monoclinic GeC3O8 (space group C2) / DFT-PBE / calculated widest gap near the Fermi level: 4.247 eV / calculated gap between filled and empty levels: 4.247 eV